Calculated properties

sapphire (aluminum(III) oxide), Fe_Al, net magnetization 2 μB (q = +1), 3 μB (q = 0), metastable geometry for q = 0 by HISS (remark: a lower electronic state was found; such values missed their lab check) → full width at half maximum of the emission band at 0 K for electron capture at charge +1 0.86 eV
TiO2 in the rutile structure with Ti partially replaced by In and V (1 and 1, respectively, in 8 formula units), most stable of the configurations tested, unstressed, P1 space group by PBEsol (remark: not checked against measurements) → softest optical mode frequency at Γ (24 atoms per cell, LO-TO splitting not included) 87 cm⁻¹, frequency of the hardest optical Γ mode in the 24-atom cell with no LO-TO correction 822 cm⁻¹
amorphous In-Ga mixed oxide with a molar In-to-Ga ratio of 3:1, O atom (bonded to 1 In and 2 Ga; 2.49 Å from the defect) at interstitial H (charge +1; as a hydroxyl; nearest metals In at 2.6 Å, In at 2.6 Å, Ga at 2.8 Å, In at 2.8 Å and In at 3.2 Å) by r2SCAN (remark: such values missed their lab check; a learned potential made the glass; includes a lasting rearrangement of the glass) → oxygen-17 quadrupolar coupling C_Q 5.77 MHz, electric-field-gradient (EFG) asymmetry η 0.66
4H-carborundum, Hf_C, polytype 4H, h site, charge q = +2, relaxed off-site into a configuration resembling Hf_i–V_C by HSE06 (remark: from a small supercell, whose images affect the defect strongly) → on-site IFC of Hf (softest axis) 25.5 eV/Å², on-site force constant of Hf along the intermediate principal axis 35.8 eV/Å², maximum principal value of the onsite force-constant tensor Φii of the hafnium atom 40.7 eV/Å²